DFT results

Calculations on the V_GaH_2 complex near the Al₂SiO₅/GaN(0001) interface (Ga-face GaN(0001)/Al₂SiO₅, interface no. 1, 3.5 Å on the GaN side) with r²SCAN (remark: one site in one model; not checked against measurements) yield a binding energy (positive if bound) relative to 2 separate atoms of interstitial H 5.1 Å into the GaN (Fermi level at the CBM of GaN) of 7.44 eV.